Relaxed structures from a DFT study of Be on Al's site at the threading screw (c-type) dislocation in AlN (P63mc)

They can include metastable forms and reference structures, such as a clean host or a free molecule. Learned potentials proposed many of the starting structures, and made any amorphous part.

The defect in the dipole's cell (Al335BeN336, charge -1), relaxed in r2SCAN:
672
Lattice="17.0646 -18.8737 2.4891 20.2065 18.8737 -2.4891 0 0 9.9566" pbc="T T T"
N 26.646 11.678 -1.416
N 17.379 11.673 -1.309
N 15.843 14.314 -1.263
N 20.46 11.695 -1.191
N 23.555 11.691 -1.229
N 18.914 14.41 -1.067
Al 14.228 9.899 -1.013
N 22.013 14.402 -1.032
Al 26.672 9.873 -0.876
Al 15.8 7.23 -0.819
Al 25.118 7.183 -0.758
Al 17.352 9.888 -0.753
Al 15.794 12.543 -0.797
N 20.493 17.112 -0.774
Al 23.562 9.884 -0.689
Al 25.12 12.575 -0.67
Al 17.345 4.509 -0.559
Al 18.9 7.194 -0.646
Al 22.009 7.189 -0.627
Al 20.453 9.89 -0.647
Al 18.896 12.591 -0.603
Al 22.008 12.584 -0.562
Al 20.451 4.499 -0.477
Al 23.569 4.489 -0.542
Al 17.328 15.295 -0.486
Al 20.455 15.282 -0.369
N 34.365 1.808 -0.23
N 4.917 4.51 -0.103
Al 1.803 0.886 0.104
Al 4.901 0.884 0.099
N 31.161 1.819 0.063
N 7.982 4.62 0.099
Al 14.109 -0.92 0.195
Al 26.454 -0.945 0.223
Al 35.954 0.881 0.159
N 9.335 2.081 0.177
N 32.831 4.507 0.214
Al 7.943 0.93 0.256
Al 32.759 0.883 0.304
Be 29.084 -1.403 0.386
N 9.599 7.213 0.402
Al 15.763 -3.58 0.488
Al 25.082 -3.595 0.482
Al 6.457 3.6 0.485
N 11.157 9.9 0.544
N 11.066 -4.505 0.601
N 11.159 4.511 0.59
N 29.789 -4.486 0.686
Al 11.064 1.505 0.673
N 29.708 4.504 0.656
Al 12.663 -3.529 0.822
Al 7.981 6.357 0.808
N 12.71 7.212 0.763
Al 26.602 -6.347 0.883
Al 28.073 -3.738 0.91
Al 31.304 3.527 0.899
Al 9.45 3.779 0.886
N 28.188 7.189 0.868
N 14.258 9.908 0.89
N 12.871 1.968 1.037
N 26.634 9.874 1.024
N 7.981 -4.49 1.06
N 26.616 4.492 1.096
N 14.28 4.56 1.097
N 15.816 7.217 1.082
N 25.083 7.186 1.14
N 17.364 9.902 1.147
N 15.81 12.596 1.103
Al 11.131 -6.29 1.178
N 9.566 -1.739 1.229
N 28.162 1.786 1.215
Al 11.119 6.314 1.169
N 23.544 9.894 1.212
N 25.094 12.594 1.233
Al 9.573 -8.998 1.316
Al 29.743 -6.268 1.274
N 31.774 -1.94 1.305
N 17.343 4.479 1.341
Al 29.78 6.275 1.268
N 18.901 7.186 1.255
N 21.995 7.184 1.275
Al 12.672 9.009 1.323
N 20.452 9.896 1.255
N 18.908 12.608 1.299
N 22.001 12.602 1.339
N 4.907 -4.479 1.355
N 20.44 4.475 1.425
N 23.539 4.474 1.361
N 17.353 15.316 1.418
Al 9.567 -3.621 1.515
N 6.438 -1.776 1.535
N 25.064 1.769 1.524
Al 28.208 3.625 1.548
Al 28.222 8.974 1.461
Al 14.215 11.702 1.492
N 20.456 15.307 1.532
Al 8.018 -6.306 1.553
N 15.764 1.753 1.575
Al 12.703 3.689 1.558
Al 26.661 6.291 1.623
Al 14.235 6.352 1.578
Al 15.784 9.016 1.63
Al 31.342 -3.597 1.694
N 3.368 -1.77 1.681
N 34.514 -1.723 1.688
N 18.873 1.772 1.659
N 21.978 1.77 1.656
Al 25.106 8.978 1.714
Al 26.654 11.646 1.667
Al 17.333 6.302 1.814
Al 23.555 6.288 1.848
Al 18.893 8.992 1.807
Al 22.001 8.987 1.835
Al 17.339 11.692 1.77
Al 23.555 11.681 1.849
Al 15.771 14.379 1.78
Al 6.472 -3.612 1.923
N 29.377 -1.004 1.868
Al 29.475 0.717 1.919
Al 15.771 3.612 1.912
Al 25.109 3.596 1.929
Al 20.445 6.293 1.908
Al 20.446 11.689 1.885
N 17.289 -0.928 1.982
N 20.402 -0.923 1.964
N 23.486 -0.932 1.984
N 1.812 0.929 2.006
N 4.91 0.932 2.005
Al 18.884 14.388 2.001
Al 22.003 14.379 2.043
Al 3.362 -3.601 2.088
N 14.086 -0.974 2.115
N 26.497 -0.949 2.078
N 7.952 0.943 2.121
N 35.974 0.947 2.056
Al 18.882 3.603 2.067
Al 21.995 3.598 2.071
N 18.861 -3.612 2.248
Al 7.887 -0.884 2.231
Al 10.671 -0.713 2.205
Al 26.561 0.869 2.183
Al 14.133 0.95 2.184
N 32.792 0.982 2.221
N 18.87 -14.375 2.339
N 21.972 -3.616 2.257
Al 4.904 -0.91 2.347
Al 32.879 -0.934 2.329
Al 17.312 0.913 2.328
Al 23.532 0.905 2.324
Al 20.46 17.071 2.306
N 15.746 -14.376 2.433
N 20.423 -6.297 2.429
N 15.746 -3.618 2.384
N 25.081 -3.629 2.389
Al 1.822 -0.906 2.394
Al 36.014 -0.893 2.411
Al 20.427 0.91 2.351
N 10.976 1.004 2.435
N 6.477 3.625 2.392
N 17.315 -11.689 2.517
N 20.426 -11.678 2.486
N 18.871 -8.99 2.517
N 21.978 -8.978 2.548
N 17.313 -6.301 2.486
N 23.538 -6.306 2.522
N 23.523 -11.643 2.605
N 15.764 -9.004 2.631
N 14.2 -11.68 2.694
N 25.099 -8.992 2.731
N 14.205 -6.34 2.688
N 12.634 -3.682 2.728
Al 15.734 -1.767 2.722
Al 18.857 -1.781 2.653
Al 21.957 -1.784 2.659
Al 3.361 1.786 2.686
N 9.555 3.701 2.746
N 8.027 6.332 2.709
N 26.645 -6.321 2.781
N 28.175 -3.675 2.771
Al 25.034 -1.793 2.762
Al 6.44 1.789 2.781
Al 34.412 1.779 2.808
N 31.289 3.665 2.798
Al 17.318 -15.295 2.886
Al 20.423 -15.293 2.863
N 12.642 -8.994 2.884
Al 20.422 -4.478 2.899
Al 28.189 -1.793 2.941
Al 18.876 -12.597 3.036
N 11.079 -11.681 2.991
Al 17.323 -4.48 2.959
Al 23.526 -4.484 2.974
Al 4.911 4.49 2.973
Al 14.207 -15.303 3.052
Al 15.773 -12.6 3.139
Al 21.972 -12.583 3.082
Al 17.332 -9.9 3.144
Al 20.426 -9.885 3.106
Al 18.878 -7.184 3.065
Al 21.974 -7.175 3.088
N 11.084 -6.305 3.079
Al 9.496 1.856 3.05
N 11.16 6.287 3.069
Al 23.515 -9.864 3.221
N 9.534 -8.993 3.215
Al 15.788 -7.208 3.19
N 29.781 -6.264 3.177
Al 14.239 -4.54 3.173
Al 26.607 -4.497 3.25
Al 7.979 4.531 3.23
N 29.74 6.294 3.17
N 12.71 8.983 3.223
Al 14.229 -9.896 3.325
Al 25.071 -7.189 3.269
Al 12.723 -1.959 3.315
Al 31.385 1.91 3.342
Al 32.888 4.518 3.259
Al 12.67 -12.594 3.38
N 9.425 -3.727 3.384
N 28.105 3.695 3.422
N 28.193 8.982 3.362
N 14.262 11.688 3.39
Al 26.635 -9.865 3.473
Al 12.678 -7.206 3.476
N 7.958 -6.332 3.454
N 12.671 3.531 3.457
N 14.25 6.281 3.472
N 26.616 6.311 3.526
Al 9.568 7.206 3.473
N 15.807 8.987 3.529
Al 11.123 -9.902 3.62
Al 28.188 -7.17 3.579
N 31.316 -3.53 3.603
N 25.084 8.987 3.615
Al 11.126 9.908 3.624
N 26.637 11.666 3.569
Al 11.101 -4.518 3.667
N 29.656 1.201 3.682
Al 11.076 4.508 3.687
Al 29.765 4.497 3.733
N 17.347 6.275 3.713
N 18.905 8.982 3.707
N 21.998 8.984 3.737
N 17.366 11.689 3.667
N 15.831 14.396 3.672
Al 9.567 -7.215 3.837
Al 29.7 -4.471 3.764
N 6.432 -3.577 3.833
N 10.963 -1.371 3.8
N 15.785 3.568 3.804
N 25.077 3.571 3.838
N 20.444 6.276 3.807
N 23.536 6.275 3.751
N 20.457 11.695 3.787
N 23.551 11.696 3.75
Al 12.664 7.204 3.852
Al 28.22 7.189 3.939
N 18.911 14.404 3.907
N 22.013 14.405 3.946
N 3.344 -3.572 3.989
N 26.556 0.855 4.04
N 18.884 3.577 3.965
N 21.982 3.574 3.97
Al 14.225 9.901 3.969
N 7.907 -0.867 4.077
N 14.126 0.869 4.099
Al 28.005 1.968 4.137
Al 26.664 9.869 4.106
Al 7.969 -4.599 4.176
Al 9.289 -2.058 4.208
N 4.889 -0.876 4.247
N 32.832 -0.847 4.245
N 17.306 0.879 4.221
N 20.423 0.882 4.25
N 23.52 0.877 4.224
Al 14.2 4.498 4.151
Al 26.632 4.553 4.211
Al 15.777 7.202 4.158
Al 25.099 7.202 4.223
Al 17.339 9.892 4.223
Al 15.787 12.585 4.165
N 20.479 17.107 4.205
N 1.808 -0.875 4.294
N 35.982 -0.863 4.306
Al 12.466 1.775 4.261
Al 18.887 7.193 4.33
Al 20.447 9.89 4.332
Al 23.555 9.891 4.29
Al 25.119 12.578 4.309
Al 4.903 -4.505 4.433
Al 17.315 4.5 4.416
Al 23.548 4.494 4.438
Al 21.998 7.191 4.353
Al 18.896 12.587 4.378
Al 22.006 12.585 4.417
Al 31.289 -1.851 4.489
Al 20.436 4.498 4.501
Al 17.345 15.271 4.516
N 15.801 -1.823 4.617
N 18.886 -1.81 4.551
N 21.996 -1.812 4.559
N 3.389 1.813 4.586
Al 15.709 1.808 4.595
Al 25.092 1.794 4.645
Al 20.457 15.276 4.612
Al 6.437 -1.81 4.674
N 25.137 -1.817 4.662
Al 34.403 -1.801 4.71
N 6.524 1.812 4.683
Al 18.864 1.809 4.728
Al 21.984 1.805 4.735
N 34.464 1.833 4.703
N 17.322 -15.253 4.786
N 20.433 -15.258 4.764
N 20.437 -4.498 4.8
Al 3.355 -1.808 4.768
N 28.383 -1.822 4.838
N 14.203 -15.247 4.948
N 18.881 -12.574 4.937
N 17.328 -4.507 4.859
N 23.562 -4.501 4.879
N 9.704 1.859 4.909
N 4.943 4.501 4.875
N 15.764 -12.572 5.038
N 21.989 -12.567 4.983
N 17.329 -9.896 5.044
N 20.436 -9.881 5.007
N 18.882 -7.194 4.965
N 21.994 -7.185 4.99
Al 20.442 -0.883 5.04
N 23.544 -9.87 5.12
N 15.786 -7.229 5.089
N 14.264 -4.617 5.068
N 26.693 -4.505 5.142
N 12.913 -2.076 5.147
Al 17.345 -0.88 5.054
Al 23.56 -0.884 5.059
Al 26.774 -0.93 5.109
Al 1.829 0.888 5.083
Al 4.941 0.882 5.088
Al 36.008 0.892 5.132
N 8.061 4.52 5.121
Al 17.325 -17.082 5.197
N 14.21 -9.882 5.224
N 25.112 -7.195 5.166
Al 14.305 -0.924 5.222
Al 8.133 0.925 5.186
N 31.535 2.039 5.176
N 32.901 4.593 5.159
N 12.652 -12.548 5.273
Al 18.888 -3.578 5.327
Al 21.995 -3.579 5.334
Al 32.963 0.926 5.309
Al 18.879 -14.39 5.417
N 26.671 -9.879 5.372
N 12.649 -7.209 5.378
Al 15.791 -3.595 5.449
N 9.613 7.202 5.371
Al 15.775 -14.392 5.511
N 11.092 -9.892 5.52
N 28.241 -7.19 5.478
Al 20.435 -6.275 5.508
Al 25.107 -3.579 5.483
Al 6.482 3.584 5.48
N 11.16 9.894 5.523
Al 17.334 -11.696 5.595
Al 20.429 -11.684 5.564
Al 18.884 -8.985 5.594
Al 21.978 -8.971 5.629
Al 17.339 -6.287 5.56
Al 23.54 -6.273 5.604
N 11.089 -4.507 5.566
Al 11.186 -1.496 5.649
Al 29.847 1.364 5.619
N 11.181 4.508 5.581
N 29.743 4.501 5.636
Al 23.516 -11.663 5.693
Al 15.795 -9.006 5.711
N 9.538 -7.205 5.738
N 29.825 -4.49 5.66
N 12.707 7.2 5.749
Al 14.234 -11.682 5.767
Al 25.084 -8.975 5.809
Al 14.267 -6.351 5.781
Al 26.646 -6.275 5.846
Al 28.222 -3.503 5.806
Al 9.583 3.535 5.806
Al 8.022 6.301 5.779
N 28.19 7.2 5.84
Al 12.799 -3.773 5.857
Al 31.43 3.718 5.935
N 14.262 9.897 5.867
Al 12.678 -9.001 5.962
N 9.379 -1.963 6.02
N 28.056 1.912 5.97
N 14.269 4.494 6.033
N 26.646 9.895 6.006
Al 11.125 -11.689 6.076
Al 11.13 -6.307 6.144
N 7.969 -4.554 6.08
N 26.624 4.528 6.114
N 15.811 7.198 6.054
N 25.086 7.2 6.124
N 17.367 9.889 6.121
N 15.838 12.577 6.063
N 12.686 1.746 6.199
Al 11.117 6.294 6.159
Al 29.78 6.288 6.239
N 18.903 7.184 6.231
N 20.456 9.895 6.233
N 23.548 9.901 6.191
N 25.106 12.605 6.209
Al 9.574 -9 6.292
Al 29.736 -6.255 6.269
N 4.904 -4.472 6.334
N 17.344 4.482 6.319
N 23.547 4.47 6.339
N 21.998 7.184 6.254
Al 12.676 9.001 6.301
N 18.916 12.605 6.279
N 22.009 12.604 6.317
N 31.361 -1.742 6.361
N 20.446 4.476 6.402
Al 28.229 8.985 6.44
N 17.377 15.315 6.42
Al 9.546 -3.682 6.539
N 25.119 1.741 6.546
N 15.814 1.781 6.499
Al 12.682 3.628 6.489
Al 28.207 3.624 6.54
Al 14.231 6.31 6.531
Al 14.234 11.693 6.459
N 20.471 15.306 6.51
Al 8.012 -6.346 6.556
N 34.464 -1.771 6.61
N 6.485 -1.747 6.57
N 18.892 1.775 6.63
N 21.997 1.77 6.637
Al 26.665 6.316 6.617
Al 15.785 9.001 6.604
Al 26.677 11.68 6.645
Al 31.314 -3.619 6.663
N 3.376 -1.766 6.669
Al 25.112 8.993 6.695
Al 17.35 11.677 6.747
Al 17.335 6.303 6.791
Al 23.56 6.288 6.826
Al 18.897 8.988 6.784
Al 22.006 8.989 6.814
Al 23.566 11.688 6.827
Al 15.814 14.337 6.797
Al 6.477 -3.606 6.903
N 20.437 -0.922 6.939
Al 15.778 3.616 6.889
Al 25.121 3.59 6.906
Al 20.448 6.293 6.885
Al 20.454 11.688 6.865
N 26.755 -1.001 7.04
N 17.339 -0.927 6.959
N 23.55 -0.931 6.951
N 1.83 0.927 6.983
N 4.951 0.932 6.983
N 35.997 0.934 7.033
Al 18.889 3.605 7.041
Al 18.904 14.387 6.991
Al 22.018 14.381 7.023
N 17.344 -17.054 7.096
Al 3.365 -3.599 7.071
N 14.299 -0.936 7.086
Al 26.746 0.911 7.13
N 8.156 0.978 7.106
Al 22.003 3.598 7.05
N 18.881 -3.611 7.227
N 21.994 -3.616 7.234
Al 8.117 -0.946 7.174
Al 11.57 0.728 7.175
Al 14.361 0.891 7.196
N 32.943 0.943 7.167
N 18.888 -14.372 7.318
Al 4.937 -0.908 7.329
Al 32.987 -0.898 7.322
Al 30.228 -0.735 7.336
Al 17.351 0.915 7.301
Al 20.446 0.911 7.328
Al 23.562 0.905 7.301
Al 20.468 17.074 7.282
N 15.774 -14.362 7.412
N 20.433 -6.299 7.408
N 15.771 -3.62 7.355
N 25.115 -3.63 7.379
N 11.277 -0.989 7.406
Al 1.822 -0.907 7.374
Al 35.994 -0.908 7.385
N 29.927 0.986 7.427
N 6.497 3.62 7.375
N 17.327 -11.683 7.495
N 20.439 -11.681 7.465
N 18.879 -8.991 7.495
N 21.989 -8.986 7.528
N 17.324 -6.302 7.462
N 23.548 -6.304 7.503
N 23.548 -11.675 7.588
N 15.773 -8.994 7.611
Al 18.888 -1.78 7.633
Al 21.99 -1.783 7.631
N 14.221 -11.651 7.668
N 25.104 -9.001 7.705
N 14.222 -6.326 7.682
N 26.66 -6.341 7.734
N 12.693 -3.695 7.716
N 28.236 -3.704 7.698
Al 15.809 -1.783 7.742
Al 25.101 -1.775 7.692
Al 3.382 1.783 7.66
Al 6.509 1.77 7.716
N 9.61 3.685 7.711
N 8.039 6.34 7.671
Al 20.441 -15.293 7.841
Al 34.452 1.78 7.824
N 31.337 3.664 7.806
Al 17.338 -15.29 7.866
N 12.646 -8.984 7.862
Al 17.338 -4.484 7.934
Al 20.437 -4.479 7.878
Al 14.239 -15.282 8.018
Al 18.886 -12.595 8.016
N 11.091 -11.668 7.978
Al 18.886 -7.185 8.043
N 11.089 -6.279 8.045
Al 23.542 -4.479 7.961
Al 12.753 -1.848 8.017
Al 4.92 4.481 7.954
Al 15.785 -12.589 8.115
Al 21.984 -12.592 8.064
Al 17.338 -9.896 8.124
Al 20.433 -9.888 8.085
Al 21.983 -7.179 8.067
Al 31.374 1.819 8.127
N 11.163 6.306 8.06
N 29.74 6.271 8.139
Al 23.528 -9.883 8.196
N 9.539 -8.974 8.193
Al 15.799 -7.201 8.177
Al 25.081 -7.197 8.239
N 29.787 -6.276 8.171
Al 14.269 -4.523 8.2
Al 26.64 -4.533 8.199
Al 28.065 -1.976 8.231
Al 8.006 4.543 8.159
N 12.714 8.989 8.2
Al 14.238 -9.879 8.305
Al 9.52 1.963 8.3
Al 32.912 4.505 8.279
N 28.197 8.973 8.34
Al 12.704 -12.546 8.365
Al 26.639 -9.878 8.449
Al 12.682 -7.195 8.449
N 9.578 -3.523 8.438
N 28.205 3.511 8.45
N 12.822 3.73 8.359
N 14.29 6.334 8.433
N 14.266 11.677 8.359
N 7.998 -6.274 8.451
N 31.431 -3.634 8.529
N 26.647 6.269 8.514
Al 9.568 7.206 8.456
N 15.82 9.001 8.505
Al 11.125 -9.888 8.601
Al 28.192 -7.177 8.566
Al 11.146 4.52 8.647
N 25.096 8.977 8.594
Al 11.126 9.896 8.602
Al 11.173 -4.499 8.663
Al 29.804 4.476 8.721
N 17.36 6.284 8.694
N 23.548 6.27 8.726
N 18.915 8.978 8.686
N 22.004 8.982 8.715
Al 9.584 -7.194 8.828
Al 29.77 -4.471 8.754
N 6.463 -3.562 8.794
N 11.282 1.377 8.777
N 15.816 3.581 8.8
N 25.095 3.56 8.8
N 20.454 6.276 8.785
Al 12.68 7.215 8.819
N 29.785 -1.364 8.894
N 18.903 3.578 8.941
N 21.997 3.576 8.949
Al 28.232 7.178 8.926
N 3.363 -3.571 8.97
N 14.338 0.872 9.044
Al 8.05 -4.49 9.134
N 8.126 -0.865 9.089
N 26.7 0.843 9.052
Al 14.279 4.602 9.149
Al 9.789 -1.768 9.249
N 4.943 -0.874 9.222
N 32.921 -0.829 9.156
N 17.359 0.88 9.201
N 20.442 0.883 9.227
N 23.544 0.878 9.195
Al 12.957 2.062 9.18
Al 26.683 4.478 9.165
N 1.824 -0.876 9.27
N 35.987 -0.873 9.277
Al 28.317 1.771 9.269
Al 4.933 -4.494 9.409
Al 31.453 -1.931 9.51
N 18.845 -1.81 9.533
N 21.935 -1.816 9.527
Al 6.542 -1.802 9.588
N 15.717 -1.808 9.644
N 24.961 -1.833 9.574
N 3.357 1.813 9.559
N 6.444 1.827 9.612
Al 15.811 1.814 9.635
Al 25.145 1.795 9.579
N 20.443 -15.261 9.74
Al 3.386 -1.804 9.737
Al 18.896 1.813 9.714
Al 22.004 1.809 9.71
N 17.33 -15.258 9.766
N 17.299 -4.5 9.837
N 20.417 -4.501 9.778
Al 34.404 -1.786 9.752
N 14.218 -15.254 9.922
N 18.88 -12.575 9.916
N 18.869 -7.192 9.944
N 23.53 -4.515 9.859
N 12.538 -1.856 9.875
N 15.766 -12.571 10.016
N 21.991 -12.575 9.963
N 17.321 -9.888 10.024
N 20.43 -9.884 9.985
N 21.98 -7.192 9.967
N 27.714 -2.168 9.983
Al 17.3 -0.878 10.044
Al 20.402 -0.882 10.02
Al 23.468 -0.882 10.036
N 23.535 -9.882 10.094
N 15.76 -7.2 10.074
N 25.082 -7.236 10.138
N 26.601 -4.647 10.093
N 14.183 -4.517 10.091
Al 17.338 -17.09 10.178
N 14.206 -9.879 10.205
N 12.662 -12.559 10.264
N 12.634 -7.201 10.347
Al 18.868 -3.578 10.304
Al 21.972 -3.581 10.312
Al 18.885 -14.393 10.395
N 26.667 -9.884 10.351
Al 15.782 -14.391 10.488
Al 20.429 -11.687 10.542
N 11.09 -9.894 10.499
N 28.228 -7.205 10.468
Al 17.326 -6.279 10.543
Al 20.425 -6.276 10.486
Al 17.332 -11.692 10.573
Al 18.878 -8.983 10.573
Al 21.973 -8.975 10.604
Al 23.527 -6.285 10.576
Al 23.518 -11.67 10.662
Al 15.784 -8.99 10.69
N 9.541 -7.199 10.724
Al 14.237 -11.68 10.753
Al 25.07 -8.998 10.786
Al 14.225 -6.297 10.753
Al 12.674 -8.992 10.94
Al 11.124 -11.695 11.05
N 17.306 -17.062 12.078
